Calculated properties

Formula & Symmetry & System & Method & AMSET thermopower at 600 K for 10¹⁹ cm⁻³ hole doping [uV/K] & Maximum p-type power factor at 600 K from AMSET [μW/(cm K²)] & AMSET best-axis power factor S²σ at optimal hole doping at 600 K [μW/(cm K²)] & Ratio of the maximum p-type power factor along the best axis to the worst-axis power factor at the same carrier concentration (AMSET, 600 K) & p-type zT_max at 600 K for an assumed κ$_{lat}$ \\
\hline
YAgTe2 & P-421m & temperature: 600, bands: hse06, carriers: holes, doping: 19 & AMSET without the carriers' screening of phonons (r2SCAN's bands fitted to HSE06's, with spin-orbit coupling) & 343 & 13.0 & 13.2 & 1.0 & 0.47 \\